DFT results

According to HSE06+D3(BJ), Br_Se (site 6 of 6) in monoclinic ordered In₀.₈₇₅Ga₀.₁₂₅Te₀.₂₅Se₀.₇₅ (Pm, no. 6) (1/12 substitution) has a calculated largest gap near EF of 0.667 eV and a calculated gap between the highest occupied and lowest unoccupied levels of 0.000 eV.
At the mBEEF level, Va_Si (q = 0) (site 6 of 8) in monoclinic Ir₃PtNi₄Si₈ (Pm, no. 6) (32-atom supercell, elemental reference states) (remark: doubtful: it includes the strain energy of another functional's geometry) shows a ΔEf of 2.38 eV.
According to DFT-r2SCAN, K_Ba in langasite-type Ba₃Ga₃Si₂NbO₁₄ (1/6 substitution) has a cell parameter a of 8.566 Å, a lattice parameter c of 5.188 Å, an average of the 8 shortest interatomic distances from the doping site of 2.898 Å and a volume change per atom of 0.594 %.
According to PBEsol+DMFT, a neutral Ga vacancy in Ni2GaGeO6 (R3) (40-atom cell) has a long-time d-shell moment in the paramagnet (maximum over sites) of 1.726 Bohr magnetons and a largest unscreened (instantaneous) d-shell local moment of 1.828 Bohr magnetons.
At the DFT-PBEsol level, the (100) surface of SrPdAl3 (I4mm) (6.5 Å film) shows a surface energy per unit area of 1.11 J m-2.
At the DFT-r2SCAN level, the (110) facet of cubic ZrAuZn₂ (F4̄3m, no. 216) (t_film = 6.8 Å) shows a mean NN distance of 2.693 Å, a distance between the top and bottom atomic planes of the slab of 5.532 Å and a minimum atomic pair distance r_min of 2.660 Å.
According to PBEsol+DMFT, cubic CoHfF₆ (Fm3̄m, no. 225) has a long-time d-shell moment in the paramagnet (maximum over sites) of 2.924 Bohr magnetons and a largest unscreened (instantaneous) d-shell local moment of 2.937 Bohr magnetons.
At the DFT-r2SCAN level, Ni_Pt in A15 Nb₃Pt (Pm3̄n, no. 223) (25% Ni doping) (remark: doubtful: the average over energy may be far from the value at the Fermi level itself, and can even change the other way) shows an electronic DOS in a window of about ±0.4 eV centered on the Fermi energy of 1.022 states/eV per atom.